Simulation summary

According to r2SCAN, ordered Au2Ga0.5Al0.5 in P4/mmm has an average volume of gold atoms by Bader partitioning of 20.3 Å3, an average volume of gallium atoms by Bader partitioning of 12.6 Å3 and an average volume of aluminum atoms by Bader partitioning of 7.0 Å3. According to r2SCAN, SrLaScO4 in I4mm has an average volume of strontium atoms by Bader partitioning of 16.9 Å3, an average volume of lanthanum atoms by Bader partitioning of 19.2 Å3, an average volume of scandium atoms by Bader partitioning of 7.8 Å3 and an average volume of oxygen atoms by Bader partitioning of 14.6 Å3. According to r2SCAN, TiPdSn in P63/mmc has a density of states at the Fermi energy of 0.56 per eV per atom. At the r²SCAN+rVV10 level, Y6Sn2TeSe3 in C2/m shows a real relative permittivity (n² − k²) at 633 nm of 4.8 and an optical dielectric constant (imaginary part, 633 nm) of 10.